Ce3PdIn11 (P4/mmm): theory against experiment

Band gap
- measured: 0 eV (a metal, no gap)
- calculated, DFT-r2SCAN: 0.00 eV